Computed values

| formula | symmetry | system | functional | result |
|---|---|---|---|---|
| rhombohedral Pt$_4$Ge$_3$Sb$_2$Te$_3$ | R3 | temperature: 300, bands: hse06, carriers: holes, doping: 19 | perturbation theory (r2SCAN) | electronic contribution to the dielectric constant as entered in AMSET 27.9 |
| tetragonal PdIBr | I$\bar{4}$ | - | r2SCAN | net spin moment 0.00 Bohr magnetons per atom |